Relaxed structures from a DFT study of the etch step (*O)SiF3 + HCl(g) + H2O(g) → *OH + H2O(g) + SiClF3(g) (HCl breaking the last Si-O back bond, with H2O as the proton's relay; once the site has reacted with 2 HF) on α-cristobalite SiO2(101) with 4.9 single silanols per nm²

They can include metastable forms, forms that only their symmetry keeps from distorting, and reference structures, such as a clean host or a free molecule. Many lattices were held, and may come from another functional. Learned potentials proposed many of the starting structures, and made any amorphous part.

A slab (1 Cl, 3 F, 20 H, 64 O and 32 Si atoms), relaxed in r2SCAN+rVV10 with the first 40 atoms held:
120
Lattice="12.8567 0 0 -2.0524 12.6918 0 0 0 25" pbc="T T F"
H 7.08 2.814 6
H 3.353 5.987 6
H -0.375 9.16 6
H 8.755 12.333 6
H 1.73 0.184 6.474
H 10.859 3.357 6.474
H 7.132 6.53 6.474
H 3.405 9.703 6.474
O 5.86 1.102 7.332
O 2.133 4.275 7.332
O 11.262 7.448 7.332
O 7.535 10.621 7.332
Si 6.589 2.542 7.355
Si 2.862 5.715 7.355
Si -0.866 8.888 7.355
Si 8.264 12.061 7.355
Si 2.254 0.295 7.843
O 9.267 0.518 7.774
Si 11.383 3.467 7.843
O 5.539 3.691 7.774
Si 7.656 6.64 7.843
O 1.812 6.864 7.774
Si 3.929 9.813 7.843
O 10.941 10.037 7.774
O 0 2.816 7.898
O 9.129 5.989 7.898
O 5.402 9.162 7.898
O 1.675 12.335 7.898
Si 5.232 0.017 8.345
O 2.383 1.84 8.29
Si 1.505 3.19 8.345
O 11.512 5.013 8.29
Si 10.634 6.363 8.345
O 7.785 8.186 8.29
Si 6.907 9.536 8.345
O 4.058 11.358 8.29
O 7.806 2.577 8.414
O 4.078 5.75 8.414
O 0.351 8.923 8.414
O 9.481 12.096 8.414
Si 10.781 11.239 8.847
Si 9.104 1.718 8.855
O 10.408 2.672 8.866
Si 5.378 4.89 8.852
O 6.679 5.848 8.864
Si 1.649 8.065 8.85
O 2.957 9.014 8.867
O -0.773 12.193 8.867
O 5.256 0.651 9.827
O 1.555 3.866 9.807
O 10.684 7.047 9.805
O 6.891 10.153 9.84
O 5.2 4.284 10.339
O 1.414 7.49 10.339
O 10.57 10.664 10.344
O 8.938 1.161 10.379
O 0.162 2.17 11.208
O 9.134 5.451 11.158
Si 10.007 6.809 11.239
Si 4.583 0.416 11.276
Si 0.908 3.608 11.254
Si 6.251 9.904 11.301
O 1.823 11.647 11.276
O 5.586 8.425 11.366
O 3.464 1.566 11.552
O -0.148 4.78 11.591
O 9.014 8.03 11.6
O 5.164 11.056 11.619
Si 9.529 1.496 11.842
Si -1.73 10.877 11.85
Si 5.696 4.435 11.874
Si 1.952 7.656 11.857
O 3.42 7.001 11.978
O -0.279 10.21 12.022
O 10.957 0.81 12.119
O 9.681 3.082 12.1
O 7.198 3.852 12.072
O -1.584 12.439 12.221
H 6.571 0.35 12.305
Si 8.711 4.366 12.285
O 5.795 5.984 12.304
O 2.095 9.21 12.281
Si 12.524 1.138 12.355
O 2.067 3.642 12.381
O 11.158 6.767 12.371
Si 4.945 7.35 12.404
O 7.465 10.021 12.391
Si 1.256 10.593 12.373
O 5.66 0.632 12.462
H 4.793 10.977 12.524
Si 3.341 2.691 12.714
Si -0.377 5.903 12.738
Si 8.795 9.173 12.707
O 4.669 3.61 12.807
O 0.907 6.88 12.827
O 10.066 10.15 12.846
O 8.505 0.886 12.976
O -0.098 1.8 13.822
O 8.903 5.048 13.755
O 5.082 7.852 13.934
O 1.334 11.243 13.857
H 0.82 1.778 14.141
O 2.945 1.991 14.133
H 9.786 4.959 14.144
O -0.752 5.188 14.152
H 8.535 7.497 14.217
O 8.515 8.465 14.182
H 4.606 8.67 14.177
H -0.355 4.329 14.338
H 2.182 11.114 14.315
H 3.405 1.173 14.36
Si 8.537 1.025 14.57
Cl 4.397 10.732 14.636
F 9.412 2.254 15.006
H 7.442 9.164 15.029
F 7.114 1.192 15.178
H 5.935 10.009 15.233
F 7.184 12.459 15.237
O 6.883 9.777 15.637
H 7.324 10.644 15.679

A slab (3 F, 17 H, 63 O and 32 Si atoms), relaxed in r2SCAN+rVV10 with the first 40 atoms held:
115
Lattice="12.8567 0 0 -2.0524 12.6918 0 0 0 25" pbc="T T F"
H 7.08 2.814 6
H 3.353 5.987 6
H -0.375 9.16 6
H 8.755 12.333 6
H 1.73 0.184 6.474
H 10.859 3.357 6.474
H 7.132 6.53 6.474
H 3.405 9.703 6.474
O 5.86 1.102 7.332
O 2.133 4.275 7.332
O 11.262 7.448 7.332
O 7.535 10.621 7.332
Si 6.589 2.542 7.355
Si 2.862 5.715 7.355
Si -0.866 8.888 7.355
Si 8.264 12.061 7.355
Si 2.254 0.295 7.843
O 9.267 0.518 7.774
Si 11.383 3.467 7.843
O 5.539 3.691 7.774
Si 7.656 6.64 7.843
O 1.812 6.864 7.774
Si 3.929 9.813 7.843
O 10.941 10.037 7.774
O 0 2.816 7.898
O 9.129 5.989 7.898
O 5.402 9.162 7.898
O 1.675 12.335 7.898
Si 5.232 0.017 8.345
O 2.383 1.84 8.29
Si 1.505 3.19 8.345
O 11.512 5.013 8.29
Si 10.634 6.363 8.345
O 7.785 8.186 8.29
Si 6.907 9.536 8.345
O 4.058 11.358 8.29
O 7.806 2.577 8.414
O 4.078 5.75 8.414
O 0.351 8.923 8.414
O 9.481 12.096 8.414
Si 9.105 1.719 8.849
Si 10.779 11.239 8.845
O 10.409 2.674 8.867
Si 5.377 4.89 8.853
O 6.68 5.845 8.866
Si 1.65 8.066 8.851
O 2.956 9.017 8.868
O -0.772 12.19 8.866
O 5.266 0.636 9.835
O 1.568 3.871 9.805
O 10.646 7.011 9.825
O 6.907 10.163 9.831
O 5.178 4.294 10.343
O 10.554 10.663 10.334
O 8.936 1.138 10.356
O 1.441 7.5 10.35
O 0.206 2.143 11.183
Si 4.614 0.395 11.289
Si 0.927 3.59 11.25
O 9.176 5.419 11.291
Si 10.01 6.807 11.294
O 5.68 8.339 11.294
Si 6.29 9.848 11.286
O 1.845 11.631 11.31
O 3.486 1.531 11.571
O -0.135 4.751 11.601
O 5.12 10.936 11.567
O 9.038 8.041 11.655
Si 9.55 1.415 11.822
Si -1.736 10.854 11.834
Si 5.7 4.4 11.873
Si 1.967 7.649 11.873
O 11.002 0.76 12.035
O 7.192 3.799 12.019
O 3.448 7.021 12.016
O -0.286 10.152 11.96
O 9.656 2.987 12.143
H 6.644 0.482 12.243
O -1.529 12.415 12.205
Si 12.554 1.103 12.318
Si 8.7 4.284 12.345
O 2.079 9.197 12.34
O 2.088 3.619 12.378
O 5.78 5.937 12.358
O 11.209 6.772 12.38
Si 4.995 7.342 12.361
O 7.469 10 12.387
Si 1.225 10.571 12.353
H 4.696 10.885 12.432
O 5.708 0.563 12.471
Si 3.35 2.663 12.723
Si -0.354 5.877 12.748
O 4.682 3.571 12.815
O 0.947 6.842 12.838
Si 8.805 9.174 12.8
O 8.549 0.679 12.888
O 10.088 10.157 12.856
O -0.106 1.784 13.786
O 5.18 8.084 13.804
O 1.306 11.301 13.812
O 8.774 4.826 13.868
H 0.801 1.759 14.132
O 2.957 1.962 14.144
H 9.638 5.076 14.217
O -0.69 5.164 14.169
H 3.403 1.13 14.345
H -0.408 4.248 14.281
O 8.638 8.536 14.276
Si 6.556 12.677 14.329
F 5.509 11.505 14.393
H 7.776 8.158 14.476
H 4.716 7.724 14.564
H 0.985 10.807 14.571
F 7.976 12.106 14.654
F 8.227 1.01 15.45

A slab (1 Cl, 3 F, 20 H, 64 O and 32 Si atoms), relaxed in r2SCAN+rVV10 with the first 40 atoms held:
120
Lattice="12.8567 0 0 -2.0524 12.6918 0 0 0 25" pbc="T T F"
H 7.08 2.814 6
H 3.353 5.987 6
H -0.375 9.16 6
H 8.755 12.333 6
H 1.73 0.184 6.474
H 10.859 3.357 6.474
H 7.132 6.53 6.474
H 3.405 9.703 6.474
O 5.86 1.102 7.332
O 2.133 4.275 7.332
O 11.262 7.448 7.332
O 7.535 10.621 7.332
Si 6.589 2.542 7.355
Si 2.862 5.715 7.355
Si -0.866 8.888 7.355
Si 8.264 12.061 7.355
Si 2.254 0.295 7.843
O 9.267 0.518 7.774
Si 11.383 3.467 7.843
O 5.539 3.691 7.774
Si 7.656 6.64 7.843
O 1.812 6.864 7.774
Si 3.929 9.813 7.843
O 10.941 10.037 7.774
O 0 2.816 7.898
O 9.129 5.989 7.898
O 5.402 9.162 7.898
O 1.675 12.335 7.898
Si 5.232 0.017 8.345
O 2.383 1.84 8.29
Si 1.505 3.19 8.345
O 11.512 5.013 8.29
Si 10.634 6.363 8.345
O 7.785 8.186 8.29
Si 6.907 9.536 8.345
O 4.058 11.358 8.29
O 7.806 2.577 8.414
O 4.078 5.75 8.414
O 0.351 8.923 8.414
O 9.481 12.096 8.414
Si 10.781 11.238 8.848
Si 9.104 1.719 8.854
O 10.409 2.669 8.87
Si 5.377 4.893 8.852
O 6.679 5.85 8.861
Si 1.647 8.064 8.85
O 2.955 9.015 8.865
O -0.775 12.193 8.864
O 1.55 3.885 9.798
O 10.665 7.068 9.796
O 6.948 10.13 9.841
O 5.276 0.603 9.852
O 5.204 4.297 10.34
O 1.406 7.481 10.334
O 10.562 10.666 10.342
O 8.917 1.143 10.377
H 5.441 12.034 10.894
O 0.149 2.22 11.205
Si 0.897 3.655 11.248
O 9.09 5.519 11.159
Si 9.973 6.87 11.231
Si 4.539 0.427 11.291
Si 6.217 10.004 11.281
O 1.686 11.706 11.271
O 5.412 8.614 11.413
O 5.2 11.26 11.421
O 3.534 1.689 11.496
O -0.156 4.834 11.575
O 8.991 8.106 11.585
Si 9.512 1.536 11.84
Si 5.685 4.532 11.87
Si 1.918 7.689 11.857
Si 11.087 10.907 11.856
O 9.647 3.129 12.035
O 3.378 7.03 12.017
O 10.948 0.861 12.1
O 7.173 3.938 12.111
O -0.34 10.211 12.074
O 5.788 6.107 12.209
O 2.058 9.253 12.227
O -1.597 12.477 12.181
Si 12.515 1.175 12.341
Si 8.699 4.421 12.285
O 2.053 3.688 12.377
O 11.124 6.815 12.361
Si 4.894 7.438 12.416
O 7.398 10.079 12.401
Si 1.199 10.617 12.379
O 5.565 0.544 12.535
Si 3.355 2.771 12.695
Si -0.413 5.95 12.725
Si 8.737 9.233 12.707
H 4.102 12.486 12.71
O 4.649 3.737 12.821
O 0.863 6.935 12.833
O 9.992 10.232 12.847
O 8.508 0.934 12.979
O -0.103 1.815 13.816
O 8.938 5.074 13.757
O 1.319 11.232 13.871
O 5.066 7.877 13.958
H 0.813 1.781 14.14
O 2.977 2.026 14.094
H 9.834 4.999 14.12
O -0.807 5.225 14.13
H 8.521 7.551 14.221
O 8.465 8.516 14.171
H 4.637 8.721 14.209
H 3.506 1.257 14.337
H 2.169 11.084 14.321
H -0.36 4.403 14.36
Si 8.496 1.083 14.569
Cl 4.38 10.762 14.654
F 9.353 2.324 15.014
F 7.061 1.247 15.148
H 7.362 9.236 15.064
H 5.867 10.117 15.267
F 7.14 12.529 15.26
O 6.833 9.852 15.675
H 7.299 10.706 15.71

A slab (3 F, 17 H, 63 O and 32 Si atoms), relaxed in r2SCAN+rVV10 with the first 40 atoms held:
115
Lattice="12.8567 0 0 -2.0524 12.6918 0 0 0 25" pbc="T T F"
H 7.08 2.814 6
H 3.353 5.987 6
H -0.375 9.16 6
H 8.755 12.333 6
H 1.73 0.184 6.474
H 10.859 3.357 6.474
H 7.132 6.53 6.474
H 3.405 9.703 6.474
O 5.86 1.102 7.332
O 2.133 4.275 7.332
O 11.262 7.448 7.332
O 7.535 10.621 7.332
Si 6.589 2.542 7.355
Si 2.862 5.715 7.355
Si -0.866 8.888 7.355
Si 8.264 12.061 7.355
Si 2.254 0.295 7.843
O 9.267 0.518 7.774
Si 11.383 3.467 7.843
O 5.539 3.691 7.774
Si 7.656 6.64 7.843
O 1.812 6.864 7.774
Si 3.929 9.813 7.843
O 10.941 10.037 7.774
O 0 2.816 7.898
O 9.129 5.989 7.898
O 5.402 9.162 7.898
O 1.675 12.335 7.898
Si 5.232 0.017 8.345
O 2.383 1.84 8.29
Si 1.505 3.19 8.345
O 11.512 5.013 8.29
Si 10.634 6.363 8.345
O 7.785 8.186 8.29
Si 6.907 9.536 8.345
O 4.058 11.358 8.29
O 7.806 2.577 8.414
O 4.078 5.75 8.414
O 0.351 8.923 8.414
O 9.481 12.096 8.414
Si 10.777 11.237 8.849
Si 9.105 1.719 8.85
O 10.409 2.671 8.87
Si 5.378 4.892 8.854
O 6.679 5.85 8.862
Si 1.65 8.065 8.854
O 2.953 9.022 8.865
O -0.774 12.189 8.864
O 1.55 3.886 9.799
O 10.654 7.045 9.807
O 6.941 10.159 9.828
O 5.267 0.594 9.856
O 5.207 4.296 10.344
O 10.533 10.666 10.337
O 8.915 1.126 10.359
O 1.454 7.494 10.352
H 5.386 11.991 10.918
O 0.191 2.195 11.207
Si 0.901 3.648 11.25
O 9.109 5.481 11.21
Si 9.957 6.858 11.246
Si 4.518 0.438 11.288
O 5.434 8.572 11.34
Si 6.218 9.979 11.262
O 1.627 11.736 11.274
O 5.164 11.208 11.441
O 3.535 1.711 11.497
O -0.163 4.819 11.578
O 8.982 8.099 11.582
Si 9.52 1.474 11.829
Si 5.689 4.532 11.875
Si 1.923 7.707 11.89
Si 11.047 10.873 11.856
O 10.977 0.833 12.042
O -0.375 10.159 12.034
O 9.621 3.06 12.069
O 7.167 3.931 12.13
O 3.386 7.083 12.137
O 5.784 6.107 12.205
O -1.588 12.438 12.199
Si 12.531 1.147 12.331
Si 8.703 4.372 12.323
O 2.024 9.277 12.268
Si 1.142 10.627 12.349
O 2.053 3.706 12.383
O 11.12 6.812 12.372
Si 4.929 7.463 12.42
O 7.375 10.058 12.393
O 5.552 0.511 12.53
H 4.094 12.444 12.631
Si 3.352 2.788 12.701
Si -0.418 5.943 12.722
Si 8.699 9.195 12.749
O 4.645 3.748 12.83
O 0.855 6.934 12.834
O 8.543 0.776 12.917
O 9.971 10.191 12.853
O -0.111 1.803 13.805
O 8.967 4.973 13.81
O 1.287 11.331 13.811
O 5.092 8.026 13.926
H 0.799 1.77 14.141
O 2.977 2.02 14.09
H 9.888 4.964 14.114
O -0.796 5.217 14.133
H 5.985 8.215 14.241
O 8.344 8.453 14.151
H 3.479 1.22 14.288
H -0.353 4.386 14.34
H 8.762 7.606 14.341
Si 8.545 0.082 14.353
F 5.334 11.716 14.421
H 1.343 10.755 14.578
F 7.851 12.057 14.667
F 8.293 1.144 15.478

A slab (1 Cl, 3 F, 20 H, 64 O and 32 Si atoms), relaxed in r2SCAN+rVV10 with the first 40 atoms held:
120
Lattice="12.8567 0 0 -2.0524 12.6918 0 0 0 25" pbc="T T F"
H 7.08 2.814 6
H 3.353 5.987 6
H -0.375 9.16 6
H 8.755 12.333 6
H 1.73 0.184 6.474
H 10.859 3.357 6.474
H 7.132 6.53 6.474
H 3.405 9.703 6.474
O 5.86 1.102 7.332
O 2.133 4.275 7.332
O 11.262 7.448 7.332
O 7.535 10.621 7.332
Si 6.589 2.542 7.355
Si 2.862 5.715 7.355
Si -0.866 8.888 7.355
Si 8.264 12.061 7.355
Si 2.254 0.295 7.843
O 9.267 0.518 7.774
Si 11.383 3.467 7.843
O 5.539 3.691 7.774
Si 7.656 6.64 7.843
O 1.812 6.864 7.774
Si 3.929 9.813 7.843
O 10.941 10.037 7.774
O 0 2.816 7.898
O 9.129 5.989 7.898
O 5.402 9.162 7.898
O 1.675 12.335 7.898
Si 5.232 0.017 8.345
O 2.383 1.84 8.29
Si 1.505 3.19 8.345
O 11.512 5.013 8.29
Si 10.634 6.363 8.345
O 7.785 8.186 8.29
Si 6.907 9.536 8.345
O 4.058 11.358 8.29
O 7.806 2.577 8.414
O 4.078 5.75 8.414
O 0.351 8.923 8.414
O 9.481 12.096 8.414
Si 9.099 1.716 8.845
Si 5.38 4.895 8.843
O 10.407 2.662 8.867
O 6.679 5.852 8.861
Si 1.65 8.062 8.853
O 2.951 9.022 8.864
Si 10.781 11.241 8.853
O -0.774 12.195 8.86
O 1.566 3.838 9.822
O 10.636 7.056 9.807
O 6.981 10.149 9.829
O 5.259 0.615 9.856
O 8.848 1.094 10.333
O 5.211 4.289 10.325
O 1.456 7.461 10.338
O 10.585 10.702 10.36
H 5.6 12.06 10.835
O 0.06 2.256 11.243
O 1.551 11.74 11.163
Si 4.515 0.393 11.279
Si 0.892 3.639 11.271
O 9.114 5.544 11.269
Si 9.982 6.903 11.276
O 5.359 8.661 11.323
Si 6.247 10.003 11.259
O 5.284 11.319 11.377
O 3.615 1.685 11.64
O -0.089 4.881 11.571
O 9.012 8.143 11.635
Si 9.451 1.497 11.794
Si 5.729 4.592 11.83
O 9.649 3.086 11.908
Si 1.93 7.717 11.869
Si 11.033 10.972 11.895
O 10.862 0.754 11.988
O 7.184 3.947 12.089
O 5.831 6.178 12.095
O 3.395 7.101 12.128
O 2.023 9.308 12.143
O -0.403 10.255 12.181
O -1.635 12.541 12.23
Si 12.383 1.198 12.347
Si 8.731 4.366 12.306
Si 1.147 10.649 12.297
H 4.212 12.232 12.305
O 2.04 3.608 12.418
O 11.17 6.847 12.367
Si 4.938 7.497 12.383
O 7.354 10.015 12.424
O 5.559 0.195 12.513
Si -0.38 5.972 12.737
Si 3.422 2.847 12.754
O 4.662 3.875 12.81
Si 8.731 9.243 12.793
O 8.384 0.982 12.897
O 0.88 6.983 12.855
O 9.936 10.306 12.861
O 12.51 1.942 13.779
O 8.959 4.774 13.848
O 1.421 11.305 13.78
H 2.286 11.742 13.845
O 5.126 8.011 13.902
O -0.745 5.206 14.123
H -0.398 4.312 14.249
H 9.861 4.954 14.151
H 6.021 8.115 14.247
O 8.521 8.504 14.22
O 3.299 2.192 14.253
Si 7.801 0.977 14.38
H 12.286 1.355 14.546
F 6.62 2 14.572
F 5.201 12.24 14.727
H 4.113 2.262 14.767
H 0.409 12.112 14.852
H 2.245 0.959 15.037
H 8.881 8.941 14.998
F 8.911 1.352 15.417
O 2.04 0.09 15.452
H -1.171 12.588 15.563
Cl 10.127 12.356 15.713

A slab (3 F, 17 H, 63 O and 32 Si atoms), relaxed in r2SCAN+rVV10 with the first 40 atoms held:
115
Lattice="12.8567 0 0 -2.0524 12.6918 0 0 0 25" pbc="T T F"
H 7.08 2.814 6
H 3.353 5.987 6
H -0.375 9.16 6
H 8.755 12.333 6
H 1.73 0.184 6.474
H 10.859 3.357 6.474
H 7.132 6.53 6.474
H 3.405 9.703 6.474
O 5.86 1.102 7.332
O 2.133 4.275 7.332
O 11.262 7.448 7.332
O 7.535 10.621 7.332
Si 6.589 2.542 7.355
Si 2.862 5.715 7.355
Si -0.866 8.888 7.355
Si 8.264 12.061 7.355
Si 2.254 0.295 7.843
O 9.267 0.518 7.774
Si 11.383 3.467 7.843
O 5.539 3.691 7.774
Si 7.656 6.64 7.843
O 1.812 6.864 7.774
Si 3.929 9.813 7.843
O 10.941 10.037 7.774
O 0 2.816 7.898
O 9.129 5.989 7.898
O 5.402 9.162 7.898
O 1.675 12.335 7.898
Si 5.232 0.017 8.345
O 2.383 1.84 8.29
Si 1.505 3.19 8.345
O 11.512 5.013 8.29
Si 10.634 6.363 8.345
O 7.785 8.186 8.29
Si 6.907 9.536 8.345
O 4.058 11.358 8.29
O 7.806 2.577 8.414
O 4.078 5.75 8.414
O 0.351 8.923 8.414
O 9.481 12.096 8.414
Si 9.105 1.72 8.848
Si 5.38 4.894 8.847
O 10.408 2.67 8.869
O 6.679 5.851 8.861
Si 1.65 8.063 8.853
O 2.952 9.021 8.862
Si 10.778 11.237 8.853
O -0.777 12.194 8.862
O 1.535 3.858 9.812
O 10.667 7.06 9.799
O 6.961 10.152 9.83
O 5.245 0.612 9.856
O 5.214 4.295 10.335
O 1.46 7.466 10.341
O 10.549 10.676 10.349
O 8.909 1.123 10.357
H 5.563 12.082 10.864
O 0.058 2.251 11.238
O 9.057 5.576 11.205
Si 9.955 6.918 11.233
O 1.527 11.757 11.185
Si 4.482 0.414 11.279
Si 0.86 3.658 11.258
O 5.345 8.67 11.34
Si 6.22 10.02 11.259
O 5.25 11.327 11.387
O 9.006 8.182 11.544
O 3.585 1.721 11.6
O -0.149 4.881 11.569
Si 9.454 1.555 11.834
Si 5.689 4.6 11.854
Si 1.908 7.746 11.876
Si 11.014 10.923 11.883
O 9.623 3.148 11.957
O 7.159 3.993 12.146
O 5.783 6.187 12.117
O -0.421 10.216 12.136
O 10.868 0.864 12.152
O 3.365 7.125 12.172
O 2.004 9.331 12.151
O -1.665 12.499 12.19
Si 8.7 4.438 12.297
Si 1.115 10.67 12.331
H 4.154 12.269 12.345
Si 12.437 1.19 12.37
O 2.012 3.665 12.393
O 11.101 6.846 12.372
Si 4.91 7.519 12.41
O 7.341 10.052 12.418
O 5.529 0.265 12.517
Si 3.368 2.854 12.744
Si -0.423 5.994 12.719
Si 8.689 9.223 12.748
O 4.629 3.859 12.822
O 0.834 7.002 12.834
O 8.352 1.019 12.89
O 9.919 10.263 12.873
O -0.17 1.834 13.842
O 8.999 4.966 13.803
O 1.297 11.305 13.81
O 5.128 8.037 13.923
H 2.135 11.757 13.963
H 9.929 4.97 14.083
O -0.804 5.256 14.122
O 8.352 8.438 14.13
H 0.709 1.714 14.225
O 3.07 2.193 14.2
H 6.032 8.194 14.223
H -0.339 4.442 14.348
H 8.842 7.64 14.35
Si 7.783 0.961 14.376
F 6.635 2.002 14.628
H 3.825 1.896 14.715
F 5.172 12.22 14.686
F 8.922 1.272 15.409
